{"compound": "Al1 O4 V1 Zn1", "space_group": "Imma, #74", "system": "NSP calculation", "method": "DFT (r2SCAN)", "DOS within ~0.4 eV of E_F [states/eV per atom]": 0.597, "energy relative to the ferromagnetically initialized configuration [meV per V atom]": 1012}
{"compound": "Fe1 O4 Sb1", "space_group": "I41md, #109", "system": "(001) biaxial strain, ε = +2.4%", "method": "MVS", "max. atomic spin moment m_s [μB]": 4.139}
{"compound": "As1 Sr1", "space_group": "C2/m, #12", "method": "hybrid DFT (HSE06)", "remark": "doubtful: it includes the strain energy of another functional's geometry", "formation energy from the elements [eV atom⁻¹]": -0.99}
{"compound": "Ca1 Cu2 Ge1 Se4", "space_group": "I-42m, #121", "method": "DFT (r2SCAN)", "formation energy from the elements [eV atom⁻¹]": -0.73}
{"compound": "As1 Sb1 Se1 Te2", "system": "2D slab", "method": "HSE06@PBE", "calculated direct band gap [eV]": 0.912}
{"compound": "Al1 Co2 Rh2 Ti2 Zn1", "space_group": "P-4m2, #115", "method": "DFT-PBEsol", "compression modulus [GPa]": 207}
{"compound": "Au7 Cu1", "space_group": "I4/mmm, #139", "method": "DFT (LDA)", "remark": "doubtful: it includes the strain energy of another functional's geometry", "formation energy from the elements [eV atom⁻¹]": 0.01}
{"compound": "SrScAgTe3", "space_group": "C2/m", "method": "WC", "formation energy from the elements [eV atom⁻¹]": -1.11}